Simulation summary

With DFT-r2SCAN, we obtain for a Ga atom (bonded to 4 O; 3.22 Å from the defect) at an O vacancy (charge 0; the missing O was bonded to 3 Ga; nearest metals Ga at 1.3 Å, Ga at 1.8 Å, Ga at 1.9 Å, Ga at 3.2 Å and Ga at 3.4 Å) in amorphous Ga2O3 (remark: not checked against measurements; a learned potential made the glass; includes a lasting rearrangement of the glass; with the core hole its sign may differ) an initial-state contribution to the Ga 1s binding energy shift from the average over Ga atoms in the defect-free film of 0.28 eV and a change in the atom's initial-state Ga 1s binding energy on introducing the defect of -0.24 eV.
Calculations on an isolated neutral Re–Hg atom pair (energetically lowest electronic state obtained) with scalar-relativistic r²SCAN yield a HOMO energy at 2.8 Å of -4.41 eV.
With transition-state theory on rev-vdW-DF2//r²SCAN+rVV10 (no better than guessing on published processes), we obtain for the initial uptake of MoCl5 after the inhibitor pyridine (100 Pa; a layer with a one-molecule gap in each cell wherever it stays) on bare Mo(110) versus amorphous Si3N4 with 4.3 NH2 and 4.3 NH per nm² (precursor at 10 Pa) (remark: this method missed its lab check on sticking probabilities; first steps on ideal surfaces, not a film's selectivity; one patch of a glass that a learned potential made; the limits are for a further step that takes 1 s or no time; the slab has a lower form; this approach missed its lab check on selectivity; uptake on Mo(110) may be too high; uptake on Si3N4 may be too high) a lower limit of log_10[R_uptake(Mo(110))/R_uptake(Si3N4)] at 550 °C of -2.6 and an orders of magnitude by which uptake on Mo(110) is faster than on Si3N4 at 550 °C, upper limit of 1.4.
With DFT-PBEsol, we obtain for wurtzite AlN with Ca on 33.3% of the cation sites and V on 16.7% of the cation sites (stress-free, one quasi-random Al24Ca16V8N48 cell, single domain) (remark: not checked against measurements) a piezoelectric coefficient e33 of 0.84 C/m², a piezoelectric coefficient e31 of -0.70 C/m², a piezoelectric coefficient e15 of -0.43 C/m² and an e31,f of -1.10 C/m².